We ran DFT-r2SCAN on Ti3AlN4 (Pm-3m) and found that its longitudinal sound velocity vl (polycrystalline) is 10.47 km s⁻¹, its shear sound speed (polycrystalline) is 6.305 km s⁻¹ and its elastic Debye temperature θD is 987.0 K.
When Co2Al3Si (Pn-3m) is calculated with DFT-r2SCAN, the longitudinal sound velocity vl (polycrystalline) is 6.976 km s⁻¹, the shear sound speed (polycrystalline) is 3.553 km s⁻¹ and the elastic Debye temperature θD is 490.9 K.
When ZrSeTe (F-43m) is calculated with PET-OMAD-S (machine-learned potential), the longitudinal sound velocity vl (polycrystalline) is 3.165 km s⁻¹, the shear sound speed (polycrystalline) is 1.802 km s⁻¹ and the elastic Debye temperature θD is 197.5 K.
When Ca2HgSi (Fm-3m) is calculated with DFT (LDA), the longitudinal sound velocity vl (polycrystalline) is 4.216 km s⁻¹, the shear sound speed (polycrystalline) is 2.473 km s⁻¹ and the elastic Debye temperature θD is 286.6 K.
When MgIr2In (Fm-3m) is calculated with PET-OMAD-S (machine-learned potential), the longitudinal sound velocity vl (polycrystalline) is 4.512 km s⁻¹, the shear sound speed (polycrystalline) is 2.421 km s⁻¹ and the elastic Debye temperature θD is 321.9 K.
When La3Pt6CuAu2 (C2/m) is calculated with DFT-r2SCAN, the longitudinal sound velocity vl (polycrystalline) is 3.239 km s⁻¹, the shear sound speed (polycrystalline) is 1.066 km s⁻¹ and the elastic Debye temperature θD is 134.8 K.
We ran DFT-PBEsol on Ag4TiTeS3 (Cm) and found that its longitudinal sound velocity vl (polycrystalline) is 3.603 km s⁻¹, its shear sound speed (polycrystalline) is 1.688 km s⁻¹ and its elastic Debye temperature θD is 200.1 K.
We ran PET-OMAD-S (machine-learned potential) on L12 TiZn3 (Pm-3m) and found that its longitudinal sound velocity vl (polycrystalline) is 4.722 km s⁻¹, its shear sound speed (polycrystalline) is 2.632 km s⁻¹ and its elastic Debye temperature θD is 359.4 K.
We ran DFT-PBEsol on Sr3PbS4 (Pm-3m) and found that its longitudinal sound velocity vl (polycrystalline) is 4.580 km s⁻¹, its shear sound speed (polycrystalline) is 2.630 km s⁻¹ and its elastic Debye temperature θD is 292.1 K.
We ran DFT-PBEsol on Ga2B2AsBi3 (C2) and found that its longitudinal sound velocity vl (polycrystalline) is 3.924 km s⁻¹, its shear sound speed (polycrystalline) is 2.294 km s⁻¹ and its elastic Debye temperature θD is 265.5 K.
We ran DFT-PBEsol on Zn2Cd2STe3 (C2) and found that its longitudinal sound velocity vl (polycrystalline) is 3.682 km s⁻¹, its shear sound speed (polycrystalline) is 1.865 km s⁻¹ and its elastic Debye temperature θD is 204.2 K.
When MgScCu2Ag2 (Imm2) is calculated with DFT-HSE06, the longitudinal sound velocity vl (polycrystalline) is 4.688 km s⁻¹, the shear sound speed (polycrystalline) is 2.553 km s⁻¹ and the elastic Debye temperature θD is 328.6 K.
When half-Heusler TiPtGe (F-43m) is calculated with DFT-PBEsol, the longitudinal sound velocity vl (polycrystalline) is 5.017 km s⁻¹, the shear sound speed (polycrystalline) is 2.529 km s⁻¹ and the elastic Debye temperature θD is 326.6 K.
When NiPd3O4 (Fmmm) is calculated with DFT-PBEsol, the longitudinal sound velocity vl (polycrystalline) is 5.540 km s⁻¹, the shear sound speed (polycrystalline) is 2.255 km s⁻¹ and the elastic Debye temperature θD is 335.7 K.
When Mg2CdHgSSe3 (Amm2) is calculated with SG4, the longitudinal sound velocity vl (polycrystalline) is 3.768 km s⁻¹, the shear sound speed (polycrystalline) is 1.712 km s⁻¹ and the elastic Debye temperature θD is 193.2 K.
We ran PET-OMat-S (machine-learned potential) on TiNiCuZn (F-43m) and found that its longitudinal sound velocity vl (polycrystalline) is 5.081 km s⁻¹, its shear sound speed (polycrystalline) is 2.302 km s⁻¹ and its elastic Debye temperature θD is 328.3 K.
We ran PET-MAD-S 1.6 (machine-learned potential) on HfTaAl4 (F-43m) and found that its longitudinal sound velocity vl (polycrystalline) is 5.898 km s⁻¹, its shear sound speed (polycrystalline) is 3.667 km s⁻¹ and its elastic Debye temperature θD is 476.1 K.
We ran PET-OMat-S (machine-learned potential) on LuZn2In (Fm-3m) and found that its longitudinal sound velocity vl (polycrystalline) is 3.322 km s⁻¹, its shear sound speed (polycrystalline) is 1.602 km s⁻¹ and its elastic Debye temperature θD is 197.9 K.
When Zr4V4SnGe3 (I4mm) is calculated with DFT-r2SCAN, the longitudinal sound velocity vl (polycrystalline) is 5.827 km s⁻¹, the shear sound speed (polycrystalline) is 3.132 km s⁻¹ and the elastic Debye temperature θD is 400.7 K.
When Ba3SrBi2In2S10 (Cm) is calculated with DFT-PBEsol, the longitudinal sound velocity vl (polycrystalline) is 3.781 km s⁻¹, the shear sound speed (polycrystalline) is 2.090 km s⁻¹ and the elastic Debye temperature θD is 234.2 K.
When FeRu3Al8 (Immm) is calculated with DFT-r2SCAN, the longitudinal sound velocity vl (polycrystalline) is 7.772 km s⁻¹, the shear sound speed (polycrystalline) is 4.752 km s⁻¹ and the elastic Debye temperature θD is 657.2 K.
We ran DFT-PBEsol on Ag2Al2STeSe2 (C2) and found that its longitudinal sound velocity vl (polycrystalline) is 4.117 km s⁻¹, its shear sound speed (polycrystalline) is 1.937 km s⁻¹ and its elastic Debye temperature θD is 223.7 K.
We ran PET-OMAD-S (machine-learned potential) on Mg3GaN (Pm-3m) and found that its longitudinal sound velocity vl (polycrystalline) is 6.332 km s⁻¹, its shear sound speed (polycrystalline) is 3.695 km s⁻¹ and its elastic Debye temperature θD is 488.2 K.
When ZrRhCo4 (F-43m) is calculated with MACE-MPA-0 (machine-learned potential), the longitudinal sound velocity vl (polycrystalline) is 5.697 km s⁻¹, the shear sound speed (polycrystalline) is 3.014 km s⁻¹ and the elastic Debye temperature θD is 425.3 K.
We ran DFT-PBEsol on Mg4S5O3 (R3) and found that its longitudinal sound velocity vl (polycrystalline) is 6.838 km s⁻¹, its shear sound speed (polycrystalline) is 3.759 km s⁻¹ and its elastic Debye temperature θD is 508.8 K.
When Y3ScS4 (Pm-3m) is calculated with DFT-PBEsol, the longitudinal sound velocity vl (polycrystalline) is 6.048 km s⁻¹, the shear sound speed (polycrystalline) is 3.251 km s⁻¹ and the elastic Debye temperature θD is 400.7 K.
We ran DFT-PBEsol on In3Ga2As4P (Cm) and found that its longitudinal sound velocity vl (polycrystalline) is 4.455 km s⁻¹, its shear sound speed (polycrystalline) is 2.481 km s⁻¹ and its elastic Debye temperature θD is 280.2 K.
When SrCu4In (F-43m) is calculated with SevenNet-0 (machine-learned potential), the longitudinal sound velocity vl (polycrystalline) is 3.687 km s⁻¹, the shear sound speed (polycrystalline) is 1.480 km s⁻¹ and the elastic Debye temperature θD is 194.2 K.
When Zr4TiV3As4 (C2/m) is calculated with DFT-PBEsol, the longitudinal sound velocity vl (polycrystalline) is 6.120 km s⁻¹, the shear sound speed (polycrystalline) is 3.342 km s⁻¹ and the elastic Debye temperature θD is 436.6 K.
We ran DFT-PBEsol on Zn2AlGaP2O2 (Pc) and found that its longitudinal sound velocity vl (polycrystalline) is 5.955 km s⁻¹, its shear sound speed (polycrystalline) is 3.103 km s⁻¹ and its elastic Debye temperature θD is 415.1 K.
When In4AlP4As (Imm2) is calculated with DFT-PBEsol, the longitudinal sound velocity vl (polycrystalline) is 4.955 km s⁻¹, the shear sound speed (polycrystalline) is 2.699 km s⁻¹ and the elastic Debye temperature θD is 307.2 K.
When NiPdAu2Sn8 (I4/mmm) is calculated with DFT-PBEsol, the longitudinal sound velocity vl (polycrystalline) is 3.252 km s⁻¹, the shear sound speed (polycrystalline) is 1.017 km s⁻¹ and the elastic Debye temperature θD is 121.4 K.